First-principles data

| Formula | Symmetry | Case | Theory | Remark | Result | expt. |
|---|---|---|---|---|---|---|
| CoF2 | Fm-3m | - | r2SCAN+U | - | calculated density 5.21 g/cm³; formation energy with respect to competing phases 36 meV atom⁻¹ | CoF2 (P42/mnm): density 4.46 g/cm³ (298 K) |
| tetragonal Gd₃Al₄Si₂O₄N₇ | P4bm | - | r2SCAN+rVV10 | the magnetic order is undecided | net spin moment 0.00 μB per atom | - |
| orthorhombic Rb₂SnO₃ | Cmcm | - | r2SCAN | - | ΔH_f -1.76 eV atom⁻¹ | - |
| hexagonal Mn₆Fe₄Ge₃Si₃ | P6̄2m | - | r2SCAN | - | ΔH_f -0.24 eV atom⁻¹ | - |
| Y3Zr3CoSn2 | P-62m | - | r2SCAN | - | largest atomic magnetic moment 1.11 μB; magnetization 0.20 T; magnitude of the spin polarisation P at the Fermi energy 25 % | - |
| orthorhombic Ca₂Pd₅Ga₄ | Fmmm | - | r2SCAN | - | ΔH_f -0.75 eV atom⁻¹ | - |
| hexagonal ordered GaTe₀.₅Se₀.₅ | P6₃mc | - | HSE06+D3 | - | ΔH_f -0.50 eV atom⁻¹ | - |
| Fe11Si5 | Pm-3m | - | r2SCAN | - | calculated density 7.39 g/cm³; formation energy with respect to competing phases 64 meV atom⁻¹; crystal binding energy relative to isolated atoms 4.83 eV atom⁻¹; density of states at the Fermi level 0.53 per eV per atom | - |
| triclinic BiSbO₄(OH)₂ | P1 | - | HSE06 | - | calculated lowest direct bandgap 2.52 eV | - |
| monoclinic Ba₄Pu₂HfO₁₀ | P2₁/c | - | r2SCAN+rVV10 | - | calculated density 8.07 g/cm³; formation energy with respect to competing phases 21 meV atom⁻¹; crystal binding energy relative to isolated atoms 6.44 eV atom⁻¹ | - |
| Lu2Co2I | P63/mmc | face: (0 0 1) | r2SCAN | - | area-weighted mean surface energy from the Wulff construction 0.62 J/m^2; dominant facet family's share of the equilibrium crystal shape (ECS) area 64 %; ECS flatness 3.59; particle elongation (Gibbs–Wulff construction) 1; ECS sphericity 0.72; area fraction of {0001} facets in the Wulff shape 64 % | - |
| monoclinic Na₂DyReO₆ | P2₁/c | ion: H, by: interstitial, directions: 3 | a learned potential (on structures that it relaxed and DFT didn't) | - | energy barrier for interstitial hydrogen migration in three dimensions from a machine-learned interatomic potential 0.60 eV | - |